DFT results

r2SCAN gives the (100) surface plane of HoCrO4 (holmium chromate(V)) (I4_1/amd) a surface formation energy of 0.6 J m-2.
r2SCAN gives the (001) surface plane of HfCa2O4 (P4_2/ncm) a surface formation energy of 1.1 J m-2.
r2SCAN gives the (100) surface plane of Nb5Ge (Cmmm) a surface formation energy of 2.2 J m-2.
r2SCAN gives the (10-11) surface plane of Al2CaGe2O8 (P-3) a surface formation energy of 0.9 J m-2.
r2SCAN+rVV10 predicts that the (13-3) surface plane of Cu2SiSe3 (Cc) (remark: may be polar) has a surface formation energy of 0.5 J m-2.
r2SCAN predicts that the (42-1) surface of Mg2NiTa2O8 (C2/m) has a surface formation energy of 1.1 J m-2.
r2SCAN predicts that the (100) surface plane of Hg6Th (P4/mmm) has a surface formation energy of 0.6 J m-2.
r2SCAN predicts that the (110) surface plane of TiLu2O5 (Cmcm) has a surface formation energy of 0.8 J m-2.
r2SCAN+rVV10 predicts that the (100) surface plane of In3ZnAsSe4 (P1) has a surface formation energy of 0.6 J m-2.
r2SCAN predicts that the (10-10) surface plane of Rh6ScP4 (P-6) has a surface formation energy of 1.6 J m-2.
r2SCAN+rVV10 predicts that the (0001) surface plane of GaTi4C2 (P6_3/mmc) has a surface formation energy of 2.3 J m-2.
r2SCAN+rVV10 gives the (001) surface plane of NaKSe (Pnma) a surface formation energy of 0.5 J m-2.
r2SCAN predicts that the (101) surface plane of Bi2CdSr (I4/mmm) has a surface formation energy of 0.5 J m-2.
r2SCAN gives the (301) surface plane of GdCrO3 (gadolinium orthochromite) (Pnma) (remark: may be polar) a surface formation energy of 1.8 J m-2.
r2SCAN gives the (100) surface plane of InRhSc4 (F-43m) a surface formation energy of 1.4 J m-2.
r2SCAN predicts that the (011) surface plane of γ-calcium orthosilicate has a surface formation energy of 1.2 J m-2.